{"compound": "HfTaTl5Te", "space_group": "P4/nmm", "method": "r²SCAN+rVV10, from the Fermi surface", "directionally averaged Drude plasma energy [eV]": 4.46}
{"compound": "Cs₂PtI₆", "space_group": "No. 225", "method": "r²SCAN+rVV10", "calculated Kane energy E_P of the lowest direct interband transition [eV]": 0.00, "calculated offset of the absorption edge above E_g [eV]": 0.68}
{"compound": "Li₃TaSe₄", "space_group": "No. 215", "method": "r²SCAN+rVV10", "V/N [Å³/atom]": 30}
{"compound": "GeSb₃Te₅I", "space_group": "No. 160", "method": "r²SCAN+D4 with independent particles and r²SCAN+D4's gap", "electronic contribution to the relative permittivity at the independent-particle level": 31.11, "variation of the optical absorption onset with polarisation [eV]": 0.03}
{"compound": "SrPt₂Si₂", "space_group": "No. 129", "method": "r²SCAN, for the best-conducting or the mean polarisation", "remark": "above a zero of ε1 at 2.71 eV that is too damped to count", "lowest plasmon energy (best-conducting or mean polarization) [eV]": 16.65}
{"compound": "Mg3NiPt2Sn3", "space_group": "I-4m2", "system": "wavelength: 633, thickness: 10", "method": "DFT (r2SCAN)", "CIELAB b*": 16, "chroma": 16, "solar absorptance α_s (flat surface) [%]": 26, "visible light transmittance of a film 10 nm thick [%]": 48, "hyperbolic bandwidth [eV]": 0.00, "reflectivity difference ΔR between polarisations at λ = 633 nm [points]": 2}
{"compound": "chalcopyrite ZnSiAs₂", "experiment": "band gap = 1.7 eV (chalcopyrite, 298 K)", "method": "DD-RSH-CAM with spin-orbit coupling", "calculated energy gap [eV]": 1.7}
{"compound": "NaBa₂BrO₆", "space_group": "No. 225", "method": "DFT (r2SCAN)", "V/N [Å³/atom]": 14}
{"compound": "Li6B3Sb", "space_group": "C2/m", "method": "DFT (r2SCAN)", "formation enthalpy [eV atom⁻¹]": -0.4}
{"compound": "CsAgH₂", "space_group": "No. 123", "method": "r²SCAN+rVV10", "orientation-averaged dn/dp [10⁻³ per GPa]": 69.94, "maximum stress-optic coefficient [per TPa]": 69, "maximum M_2 (longitudinal acoustic mode) [10⁻¹⁵ s³/kg]": 204.24, "largest Brillouin scattering figure of merit n⁷p²/ρv [10⁻⁹ m² s/kg]": 1042.6}
{"compound": "β-SnB₄O₇", "system": "gap: G0W0", "method": "the Bethe-Salpeter equation (on r²SCAN's bands)", "BSE-calculated electron–hole binding energy of the lowest-lying spin-singlet exciton [eV]": 0.492, "energy of the first bright exciton relative to the lowest singlet exciton [meV]": 0.000, "energy spacing from the lowest singlet exciton (S_1) to the first nondark one [meV]": 0.000, "total oscillator strength of the lowest bright exciton [per nm³]": 0.76, "f_osc (first bright exciton, optimal polarization) [per nm³]": 2.3, "singlet–triplet energy gap ΔE_ST [meV]": 1267.3}
{"compound": "Rb₂TlSn₃F₉", "space_group": "No. 38", "method": "DFT (r2SCAN)", "formation enthalpy [eV atom⁻¹]": -2.5}
{"compound": "RbHg2AsBr2", "space_group": "Amm2", "method": "r²SCAN+rVV10", "magnetic moment per atom [μ_B/atom]": 0.0}
{"compound": "Ca₃Au₅", "space_group": "No. 189", "method": "DFT-PBEsol", "V/N [Å³/atom]": 22}
{"compound": "Heusler LiAg2In", "space_group": "Fm-3m", "method": "DFT (r2SCAN)", "r2SCAN resistivity of a square wire of width 8 nm at 300 K [uOhm cm]": 19.5}
{"compound": "SrSnS₂", "space_group": "No. 6", "method": "r²SCAN+rVV10", "m*_max (electrons and holes, all directions) [m₀]": 1.75}
{"compound": "Zn₂In₂N₃F", "space_group": "No. 115", "method": "r²SCAN+rVV10", "V/N [Å³/atom]": 14}
{"compound": "Mo₄PdP₅", "space_group": "No. 194", "method": "a learned potential, quasi-harmonic to first order, on a structure that the potential relaxed and DFT didn't", "α_L (directional avg., 300 K, ML potential) [×10⁻⁶ K⁻¹]": 6.1, "MLIP-predicted mean CLTE, 300 K to 1000 K [×10⁻⁶ K⁻¹]": 6.8, "Grüneisen parameter γ at 300 K (MLIP)": 1.55, "thermal pressure coefficient at 300 K from a machine-learning potential [MPa/K]": 3.81, "α_a(300 K) from a machine-learned interatomic potential [×10⁻⁶ K⁻¹]": 1.7, "linear thermal expansivity parallel to b at T = 300 K (machine-learned force field) [×10⁻⁶ K⁻¹]": 1.7}
{"compound": "BaAc₂AgO₅", "space_group": "No. 127", "method": "DFT (r2SCAN)", "formation enthalpy [eV atom⁻¹]": -2.6}
{"compound": "LaNi₂Pt₃", "space_group": "No. 191", "method": "DFT (r2SCAN)", "remark": "the magnetic order is undecided", "site magnetic moment (max.) [Bohr magnetons]": 0.39, "saturation magnetisation μ_0M_s [T]": 0.00, "magnitude of the spin polarisation P at the Fermi energy [%]": 0.0, "ferromagnetic stabilization energy relative to the lowest competing magnetic order [meV per magnetic atom]": -2}
{"compound": "rock-salt CeN", "experiment": "formation enthalpy = -331 kJ/mol, or -1.715 eV/atom (298 K)", "method": "DFT (r2SCAN)", "formation enthalpy [eV atom⁻¹]": -1.7}
{"compound": "KTiO(BO₃)", "space_group": "No. 143", "method": "DFT (r2SCAN)", "formation enthalpy [eV atom⁻¹]": -2.8}
{"compound": "KLiCo₂O₄", "space_group": "No. 166", "method": "r²SCAN+rVV10", "V/N [Å³/atom]": 9}
{"compound": "LuCuTeSe", "space_group": "No. 156", "method": "DFT (r2SCAN)", "calculated energy gap [eV]": 1.1}